Calculated properties

Si(100)-(2×1), with one H on each dimer atom, band of the antisymmetric C-H stretch of CH3 bonded to N (the higher in wavenumber of 2 such; 3 modes per cell) at the reacting site after the step Si-H* + HfCp(NMe2)3 → Si-Hf(C5H5)(NMe2)2* + HNMe2, 1.2 nm² cell by DFT (PBEsol) (remark: the product may have lower forms) => harmonic vibrational frequency (intensity-weighted average) 3000 cm⁻¹